* Pnma GeSe(001) on Fm-3m KCl(110): r2SCAN+rVV10 with HSE06 band edges valence offset (film less substrate) 3.09 eV, conduction offset (film less substrate) -2.17 eV
* I-42m Zr3GeO8(101) on Fm-3m Au(111): r2SCAN+rVV10 (remark: this method missed its lab check) static permittivity of the film along the normal 26.4
* P63/mmc GaS (0001)/P-1 Te3SeO8 (001) stack: r2SCAN+rVV10 with HSE06 band edges valence offset (film less substrate) 0.76 eV, conduction offset (film less substrate) -0.88 eV
* film of P-6m2 NbN (10-10) on Fddd Sc2Te3 (001): r2SCAN+rVV10 shortest distance across 2.27 Å, interface dipole 0.32 eV
* Al3Ta/a-ZrO2 interface: r2SCAN (remark: a learned potential made the glass; this method failed a lab check: effective work function on HfO₂) effective work function 3.647 eV
* film of P21/c MoO2 (010) on P-3m1 MgO2H2 (0001): r2SCAN+rVV10 (remark: this method failed a lab check: work of separation) work of separation 0.27 J/m²
* P63mc CdSe(10-10) on C2/m ZnV2O6(10-1): r2SCAN+rVV10 with HSE06 band edges valence offset (film less substrate) 2.53 eV, conduction offset (film less substrate) 0.41 eV
* crystalline HfWN2/a-HfO2 interface, with 4.5 interfacial O atoms per nm²: r2SCAN with HSE06 band edges (remark: a learned potential made the glass; doubtful) hole barrier 3.58 eV
* film of P63/mmc MoS2 (0001) on P21/m PbTi3O7 (001): r2SCAN+rVV10 work of separation 0.30 J/m², shortest distance across 2.79 Å, interface dipole -0.14 eV
* film of Fm-3m BaF2 (110) on P42/mnm IrO2 (100): r2SCAN+rVV10 (remark: this method missed its lab check) static permittivity of the film's bulk crystal along the normal 7.33, electronic permittivity of the film's bulk crystal along the normal 2.30
* ErGa3 on AlN(0001): r2SCAN interface energy 1.42 J/m²
* I4/mcm Hf2Si(101) on P43212 ZnP2(001): r2SCAN+rVV10 with HSE06 band edges (remark: this method failed a lab check: a barrier's change between two metals on one substrate) electron barrier 1.05 eV, hole barrier 1.08 eV
* F-43m CdS (110)/P-4m2 AlGaAs2 (100) [zincblende (110)] stack, lattice match 3: HSE06 (remark: this method missed its lab check) valence offset (film less substrate) -1.28 eV, conduction offset (film less substrate) -0.93 eV
* film of Cmcm ZrSi2 (010) on I-42d ZnGeAs2 (100): r2SCAN+rVV10 (remark: this method failed a lab check: work of separation) work of separation 2.15 J/m²
* Ag on α-Ga2O3(0001): r2SCAN with HSE06 band edges (remark: this method failed its lab check) electron barrier 1.81 eV, hole barrier 2.81 eV
* WSi2/GaN (10-10) interface: r2SCAN interface energy 1.94 J/m²
* film of Im-3m Fe (100) on Pm-3m TiIr3 (100): r2SCAN+rVV10 work of separation 6.29 J/m², shortest distance across 2.57 Å, contact potential -1.09 eV
* film of R-3m Bi2Te3 (0001) on Pm-3m KMgF3 (110): r2SCAN+rVV10 work of separation 0.23 J/m², shortest distance across 3.22 Å, interface dipole 0.23 eV
* R-3c RhF3 (10-14)/Pa-3 MgTe2 (110) stack: r2SCAN+rVV10 with HSE06 band edges valence offset (film less substrate) -1.90 eV, conduction offset (film less substrate) -0.44 eV
* film of R-3m RbNdSe2 (10-11) on I-42d AgAlSe2 (110): r2SCAN+rVV10 work of separation 0.55 J/m², shortest distance across 2.38 Å, interface dipole -1.69 eV
* film of P63/mmc TaS2 (0001) on Pnma GdScO3 (001): r2SCAN+rVV10 (remark: this method failed a lab check: work of separation) work of separation 0.62 J/m²
* film of F-43m InSb (110) on Pbcn AlTaO4 (010): r2SCAN+rVV10 work of separation 0.47 J/m², shortest distance across 2.38 Å, interface dipole -0.10 eV
* film of Pm-3n V3Ge (111) on Cmcm Hf3AlN (001): r2SCAN+rVV10 work of separation 4.00 J/m², shortest distance across 1.98 Å, contact potential 0.22 eV
* largely disordered Ca3Cr on amorphous ZrO2 with 7 O/nm² between them: r2SCAN (remark: a learned potential made the glass; this method failed its lab check) effective work function 3.326 eV
* In0.1875Al0.125Ga0.6875N/AlN, (0001) orientation, at the in-plane lattice constant of GaN: HSE06 + SOC (remark: this method failed a lab check: barrier for holes) hole barrier from the first layer into the second 0.593 eV
* GaAs0.0625Sb0.9375/In0.25Ga0.75As0.5625Sb0.4375 on InAs(110): HSE06 + SOC electron barrier from the first layer into the second -0.608 eV, hole barrier from the first layer into the second 0.194 eV, theoretical first layer's gap 0.544 eV, theoretical second layer's gap 0.130 eV
* amorphous B0.7Si0.3O1N0.43 on Si: r2SCAN (remark: a learned potential made the glass; this method failed its lab check) insulator density 1.883 g/cm³, insulator's optical permittivity 2.340
* film of P6/mmm TaB2 (10-12) on Fm-3m CaO (100): r2SCAN+rVV10 (remark: this method failed a lab check: work of separation) work of separation 1.34 J/m²
* film of I41/amd HfSiO4 (110) on P-6m2 WC (10-11): r2SCAN+rVV10 (remark: this method missed its lab check) static permittivity of the film along the normal 11.4
* I41md NbP (103) on a Fm-3m CaF2 (111) substrate: r2SCAN+rVV10 with HSE06 band edges (remark: this method failed a lab check: a barrier's change between two metals on one substrate) electron barrier 3.57 eV, hole barrier 5.92 eV
* Rh2P/ZnO (10-10) interface: r2SCAN with HSE06 band edges (remark: this method failed its lab check) electron barrier 0.01 eV, hole barrier 2.49 eV
* crystalline ZrAlN2/a-ZrO2 interface, with 2 interfacial O atoms per nm²: r2SCAN (remark: a learned potential made the glass; this method failed its lab check) effective work function 3.540 eV